Computed values

regular Si-Si bond with added 2 F near the interface of Si4O5N2 on Si(001), 0.1 Å into the amorphous Si4O5N2 from interface 2 / DFT-r2SCAN (remark: one site in one model; a lower state of another sort isn't counted; not checked against measurements) / energy change on passivation, with atoms exchanged with F2 molecules and the Fermi level at the centre of the silicon band gap (negative if energy is released) -7.25 eV / passivation reaction energy (negative if exothermic) from 2 HF, releasing H2 (Fermi level at mid-gap of Si) -1.61 eV
4H-SiC (space group P63mc), Ag on Si's site, 4H polytype, hexagonal (h) Si site, charge -1, 2 unpaired electrons, no free-carrier scattering, averaged over directions / PBEsol (partly with r²SCAN force constants) + T-matrix and Boltzmann transport (remark: the same calculation in r2SCAN missed its lab check on dopants that give free carriers; the defect's scattering is probably a little low; leaves out scattering by the defect's spin or reorientation; may not be converged in the phonon mesh; rough, as its electronic state depends on the k-points; the force constants are rough; sensitive to a small gap between the defect's levels) / lattice thermal conductivity at room temperature for a defect concentration of 1 × 10¹⁷ cm⁻³ 419 W/m-K / kL (300 K, defect conc. 1e18 cm⁻³) 380 W/m-K / lattice thermal conductivity κl (300 K, 1e19 defects/cm³) 263 W/m-K / κph (T = 300 K, N_def = 1 × 10²⁰ cm⁻³) 112 W/m-K
AlN, Ni-on-Al substitution (Ni_Al), charge -2, 1 unpaired electron, no free-carrier scattering, 1e20 defects/cm³ / r²SCAN + T-matrix and Boltzmann transport (remark: this method missed its lab check on dopants that give free carriers; leaves out scattering by the defect's spin or reorientation) / average inverse relaxation time for phonon-defect scattering at 2 THz (mass term only) 0.18 ns⁻¹ / average inverse relaxation time for phonon-defect scattering at 3 THz (mass term only) 1.1 ns⁻¹ / average inverse relaxation time for phonon-defect scattering at 4 THz (mass term only) 4.7 ns⁻¹ / average inverse relaxation time for phonon-defect scattering at 6 THz (mass term only) 70 ns⁻¹ / average inverse relaxation time for phonon-defect scattering at 8 THz (mass term only) 55 ns⁻¹ / average inverse relaxation time for phonon-defect scattering at 12 THz (mass term only) 44 ns⁻¹
NbAl3 (space group I4/mmm), D022 structure, in uniaxial strain normal to (001), lateral lattice held / DFT-PBEsol (remark: past the first instability in r2SCAN) / true stress at 18% tensile strain 29.3 GPa / true stress at 21% tensile strain 30.5 GPa / true stress at 24% tensile strain 31.0 GPa / true stress at 27% tensile strain 30.8 GPa / true stress at 30% tensile strain 30.1 GPa
aqueous cleavage of the Si-H bond of Si(OH)-H at an edge of a ten-atom, H-capped silicon cage mimicking a (100) face, by NH2O⁻, 3 further explicit waters, etchant at 1 mol/L, associative path / PBE0-D3(BJ)/SMD//B3LYP-D4 (remark: this method missed its lab check) / ΔG(separated reactants → reactant complex) at 25 °C -22.8 kJ mol⁻¹ / relative Gibbs energy of TS1 (Si-O bond forming and H transfer, 25 °C, separated reactants taken as zero) 19.6 kJ mol⁻¹ / ΔG(separated reactants → intermediate adduct) at 25 °C -9.7 kJ mol⁻¹ / G_rel of TS2 (Si-H scission, 2 H transfers, T = 25 °C, isolated reactants as zero) 32.7 kJ mol⁻¹ / Gibbs energy ΔG of the post-reactive complex relative to the reactants at infinite separation (25 °C) -83.8 kJ mol⁻¹
amorphous Ga2O3, Ga atom (bonded to 5 O; to 4 O without the defect; 2.84 Å from the defect) at an O vacancy (charge 0; the missing O was bonded to 3 Ga; nearest metals Ga at 1.4 Å, Ga at 1.5 Å, Ga at 2.8 Å, Ga at 3.2 Å and Ga at 3.3 Å) / LAK on r²SCAN geometries (remark: such values missed their lab check; a learned potential made the glass) / ⁷¹Ga NMR quadrupolar coupling parameter C_Q 19.3 MHz
Si(100)-(2×1), with one H on each dimer atom, one impact of a neutral 25 eV Kr atom, incident along the normal, aimed at a point 0.1 Å from the highest Si atom, on a line that passes 0.58 Å from H 1.4 Å above the top and 0.10 Å from Si at the top, slab at 0 K, depths below the host's highest atom, negative above it / r²SCAN molecular dynamics (remark: one trajectory, not a mean) / depth of the projectile at t = 1.3 fs -4.45 Å / depth of the projectile at t = 9.8 fs -3.80 Å / depth of the projectile at t = 18.5 fs -3.15 Å / depth of the projectile at t = 26.9 fs -2.53 Å / depth of the projectile at t = 36.6 fs -1.87 Å / depth of the projectile at t = 46.7 fs -1.27 Å
bare InP(110), reaction H2 → H* + H* (dissociative adsorption), 1.47 nm² cell / HSE06-D3(BJ)//r²SCAN+rVV10 (remark: not checked against measurements) / reactant adsorption energy (negative if bound) -0.12 eV / reaction energy ΔE, separated reactants → product 0.09 eV / reaction energy relative to the separated reactants, product at the best site found -0.35 eV
Q³ α-cristobalite SiO2(101) surface (4.9 SiOH nm⁻²), band of the Si-O stretch of OH bonded to Si (mixed with the bend of OH bonded to Si; motion of the slab's own bonds; the lower in wavenumber of 2 such; 2 modes per cell) at the reacting site after the step La-O-H* + HfCl4 → La-O-HfCl3* + HCl (earlier: LaCp3 binds at O-H and loses Cp as CpH, then H2O replaces the grafted group's Cp with OH, releasing CpH (twice)), 1.6 nm² cell / r²SCAN+rVV10 (remark: the product may have lower forms) / bond length averaged over the stretching bonds 1.630 Å / longitudinal Cartesian force constant between the bonded atoms 26.3 eV/Å² / contribution of the assigned motion to the band 59 %
zinc-containing Σ = 3 (111)[1-10] symmetrical tilt (coherent twin) boundary in face-centred cubic Rh, substituting for Rh, 1.33 solute atoms per nm² / r²SCAN + Landauer transport (remark: this method missed its lab check on pure metals' clean boundaries; may not be converged) / increase in resistance-area product over the clean boundary 0.0751 fΩ m² / area-normalized resistance 0.149 fΩ m² / mean electron reflectivity 24.8 % / Landauer conductance per unit area 1.665 ×10¹⁵ S/m²
amorphous InGaZnO4 with 6.9 OH per nm², band of the Ga-O stretch of OH bonded to Ga (one mode per cell) at the reacting site after the step O-H* + Si(OEt)4 → O-Si(OEt)3* + EtOH, 1.2 nm² cell / DFT-PBEsol (remark: one small patch, and a learned potential made the glass; the product may have lower forms) / bond length averaged over the stretching bonds 1.780 Å
wurtzite GaN (space group P63mc), In on Ga's site next to a vacancy of N, charge 0, spin 1/2, about Cs symmetry, nucleus: In with 3 N at 2.15 to 2.20 Å, part of the defect, 2.86 Å from the atom with the most spin / DFT-HSE06 (remark: the isotropic part lacks core polarization) / principal ¹¹⁵In hyperfine coupling constant of smallest magnitude 6.64 MHz / intermediate-magnitude principal value of the ¹¹⁵In hyperfine tensor 17.5 MHz / largest-magnitude principal value of the ¹¹⁵In hyperfine tensor 138 MHz
baddeleyite-type HfO2, defect pair of an In-on-Hf substitution and the H interstitial (In_Hf–H_i), charge +1, spin 1/2, about C1 symmetry, nucleus: Hf with 7 O at 2.05 to 2.27 Å, 2.11 Å from the atom with the most spin / DD-PBE0 on HSE06 geometries / net unpaired spin inside the atomic Voronoi polyhedron -0.007 electrons
polar orthorhombic (Pca21) ZrO2 with Eu on 6.25% of the cation sites and compensating vacancies on 1.56% of the O sites, stress-free, one quasi-random Zr30Eu2O63 cell, uniform polarization reversal through the tetragonal structure / DFT (LDA) (remark: the same calculation in r2SCAN+rVV10 missed its lab check; real films switch at far lower fields) / forward-switching intrinsic Ec, from the steepest gradient of the energy–polarization path 10.2 MV/cm / theoretical intrinsic coercivity from the steepest slope of the polarization-reversal path, backward 8.6 MV/cm
NiSi2 (space group Fm-3m), C interstitial (C_i), under 1 bar each of CH4 and H2, if no compound forms / DFT-r2SCAN (remark: not checked against measurements) / common logarithm of the equilibrium C-to-host atom ratio in solid solution at 100 °C -53.7 / common logarithm of the equilibrium C-to-host atom ratio in solid solution at 400 °C -27.1 / common logarithm of the equilibrium C-to-host atom ratio in solid solution at 800 °C -14.5
rutile SnO2, defect pair of a N-on-O substitution and a N-on-O substitution (N_O–N_O), charge +2, spin 1, about C1 symmetry, nucleus: Sn with 4 O at 1.94 to 2.08 Å and 2 N at 2.12 to 2.41 Å, 2.12 Å from the atom with the most spin / DD-PBE0 on HSE06 geometries (remark: the isotropic part lacks core polarization) / isotropic ¹¹⁹Sn hyperfine coupling constant A_iso -124 MHz / anisotropic part (A∥ − a)/2 of the ¹¹⁹Sn hyperfine interaction -24.8 MHz